Relaxed structures from a DFT study of the gas-phase ligand exchange TiH3Br + BH3 → TiH4 + BH2Br

They can include metastable forms and fragments. Learned potentials proposed many of the starting structures.

The reactants' complex (1 B, 1 Br, 6 H and 1 Ti atoms, singlet), relaxed in ωB97X-D3(BJ):
9
pbc="F F F"
Ti -0.263 -0.614 0.544
Br 0.883 -1.394 2.413
H -0.719 1.1 -0.175
H -0.565 -1.95 -0.409
H -1.759 -0.112 1.087
B 0.369 0.882 -0.788
H 1.16 0.625 0.157
H 0.727 1.728 -1.541
H 0.167 -0.265 -1.288
